Calculated properties

HSE06 (partly with r2SCAN force constants) + T-matrix predicts that the point defect Fe_In in indium gallium zinc oxide [R3m, no. 160] (ordered host lattice, charge-neutral defect, N↑ − N↓ = 5) (remark: not checked against measurements; leaves out scattering by the defect's spin or reorientation; the real, disordered material conducts heat much less well) has a lowest resonance frequency in phonon scattering from the phase shifts, including broad resonances of 3.5 THz.